Calculated properties

| Formula | Symmetry | Case | Method | Remark | Result |
|---|---|---|---|---|---|
| tetragonal La2Pd4AgSb3 | P-4m2 | neutral antimony vacancy defect (4-fold site), simulation box of 30 atoms | HSE06 hybrid DFT | - | density of electronic states g(E) within roughly 0.4 eV on either side of the Fermi level 0.393 states/eV per atom |
| Li2NiCuO4 | P2/m | Co substituting for Ni, 1 in 4 | r2SCAN meta-GGA | - | lattice parameter a 5.042 angstrom; b lattice parameter 2.763 angstrom; c 5.077 angstrom; mean distance between the dopant and its 6 nearest neighbours 1.907 angstrom; volume change per atom 0.776 % |
| orthorhombic In2Ga5P2As5 | Imm2 | neutral phosphorus-on-arsenic antisite (site 4 of 5), simulation box of 28 atoms | r2SCAN meta-GGA | - | average displacement of first-nearest-neighbor atoms away from the defect site -0.059 angstrom; largest displacement of a host atom 0.062 angstrom |
| tetragonal CdPbS2 | P4/mmm | - | DFT-LDA | doubtful: it includes the strain energy of another functional's geometry | mixing energy relative to PbS and CdS in the Fm-3m structure 74.66 meV/atom |
| tetragonal CaMgGe | P4/nmm | - | GGA-PBEsol | without LO-TO splitting | highest phonon wavenumber at q = 0 (without LO–TO splitting) 282 cm^-1 |
| ScHfAu4 | - | thin film exposing the (010) face, thickness ≈ 9 Å, indexed as {100} in the underlying tetragonal cell, Ag substituted for the outermost Au | GGA-PBEsol | - | vacuum work function 3.90 eV |
| trigonal MgLaPd2Ge2 | P-3m1 | (10-10) facet, thickness t = 7.5 Å | r²SCAN+SOC | - | density of electronic states g(E) within roughly 0.2 eV on either side of the Fermi level 0.519 states/eV per atom |
| SrAg2Si2 | I4/mmm | - | r2SCAN meta-GGA | - | density of electronic states g(E) within roughly 0.4 eV on either side of the Fermi level 0.294 states/eV per atom |